Calculated properties

[r2SCAN meta-GGA] Ag1 Cs1 H2 I4 (I422, no. 97) (remark: doubtful): mh* (harmonic average over directions) = 0.627 mₑ
[PBEsol+D3(BJ)] Au1 S2 Sb1 (P-1, no. 2): mh* (harmonic average over directions) = 0.519 mₑ
[rVV10] Hf1 Pt1 S3 Se3 Sn1 (P1, no. 1): mh* (harmonic average over directions) = 0.424 mₑ, G_VRH = 13.57 GPa, Young's modulus (Voigt–Reuss–Hill average) = 35.91 GPa, max. Γ phonon freq. (computed cell) = 311.3 cm^-1, Hill-averaged Poisson ratio = 0.323
[DFT (PBEsol)] Cd2 Hg1 Te6 Zn3 (P3m1, no. 156): mh* (harmonic average over directions) = 0.132 mₑ, G_VRH = 17.70 GPa, Young's modulus (Voigt–Reuss–Hill average) = 46.91 GPa, C11 = 68.51 GPa, C12 = 34.26 GPa